Computed values

1. (110) Ag1 Ca2 Y1 surface (P4mm, tetragonal), 10.3 Å slab: r²SCAN density of states within about 0.2 eV of the Fermi level 1.066 states/eV per atom
2. (11-20) Ag2 Al7 surface (P-31m, trigonal), 7.6 Å slab: MGGAC density of states within about 0.2 eV of the Fermi level 0.333 states/eV per atom
3. Bi1 In2 Ni1 Pd1 (P3m1, trigonal): HSE03 density of states within about 0.2 eV of the Fermi level 0.392 states/eV per atom
4. (101) Ca2 La1 Zn3 surface (P4/mmm, tetragonal), 10.3 Å slab: GGA-PBEsol density of states within about 0.2 eV of the Fermi level 0.891 states/eV per atom
5. Co2 Ge1 Mn2 Si1 (P-6m2, hexagonal): LDA density of states within about 0.2 eV of the Fermi level 0.858 states/eV per atom, spin polarisation near the Fermi level -20.29 %, largest spin moment on one atom 2.091 μB
6. (100) In1 Pd2 Th2 surface (P4/mbm, tetragonal), 7.8 Å slab: HSE03 density of states within about 0.2 eV of the Fermi level 0.626 states/eV per atom
7. (010) Si4 Ti3 Zr2 surface (P21/c, monoclinic), 10.2 Å slab: TM density of states within about 0.2 eV of the Fermi level 0.777 states/eV per atom
8. (010) Ge1 La6 Te5 surface (C2/m, monoclinic), 20.2 Å slab: HSE03 density of states within about 0.2 eV of the Fermi level 0.491 states/eV per atom
9. (101) Al3 Cu1 Pd2 surface (P4/mmm, tetragonal), 8.6 Å slab: r²SCAN density of states within about 0.2 eV of the Fermi level 0.399 states/eV per atom
10. (11-20) Ag1 Cu3 Ti2 surface (P3m1, trigonal), 5.4 Å slab: r²SCAN density of states within about 0.2 eV of the Fermi level 0.826 states/eV per atom
11. Y4SeS2 (R-3m), (11-20) surface, 5.8 Å film: GGA-PBEsol density of states within about 0.2 eV of the Fermi level 0.779 states/eV per atom
12. (10-10) Au2 Nb1 surface (P6/mmm, hexagonal), 4.0 Å slab: TASK density of states within about 0.2 eV of the Fermi level 1.232 states/eV per atom
13. Co5 Fe1 (P-62m, hexagonal): HSE06 (remark: doubtful: the cells may be in different spin or electronic states, so their differences needn't come from the stated change) density of states within about 0.2 eV of the Fermi level 0.481 states/eV per atom, spin polarisation near the Fermi level -58.91 %, largest spin moment on one atom 3.075 μB
14. Y3RhGa3Si2 (P-62m): r2SCAN-L density of states within about 0.2 eV of the Fermi level 0.248 states/eV per atom
15. (11-20) N1 Ta1 W1 surface (P3m1, trigonal), 4.6 Å slab: vdW-DF density of states within about 0.2 eV of the Fermi level 0.885 states/eV per atom
16. BaLa2Co (R-3m), (11-20) surface, 6.0 Å film: GGA-PBEsol density of states within about 0.2 eV of the Fermi level 1.261 states/eV per atom